Simulation summary

| crystal | system | functional | remark | net spin on the atom (in its Voronoi cell) [electrons] |
|---|---|---|---|---|
| GaP (gallium monophosphide) | hydrogen at an interstitial site adjacent to a substitutional zinc impurity at the gallium site, charge -1, spin 1/2, about Cs symmetry, nucleus: P with 4 Ga at 2.36 to 2.38 Å, 2.38 Å from the atom with the most spin | DD-PBE0 on HSE06 geometries | this charge is never the stable one | 0.055 |